DFT results

compound & space group & system & theory & binding energy for Sr_{Hf}^{2-} + W_{Hf}^{2+} -> (Sr_{Hf}-W_{Hf})^{0} (energy cost of separating the pair) [eV] & binding energy for Sr_{Hf}^{2-} + W_{Hf}^{+} -> (Sr_{Hf}-W_{Hf})^{-} (energy cost of separating the pair) [eV] & binding energy for Sr_{Hf}^{2-} + W_{Hf}^{0} -> (Sr_{Hf}-W_{Hf})^{2-} (energy cost of separating the pair) [eV] & binding energy for Sr_{Hf}^{2-} + W_{Hf}^{-} -> (Sr_{Hf}-W_{Hf})^{3-} (energy cost of separating the pair) [eV] \\
\hline
monoclinic hafnia & P21/c & Sr-W pair (Sr_{Hf}–W_{Hf}) & r2SCAN & 1.21 & 0.70 & 0.19 & -0.34 \\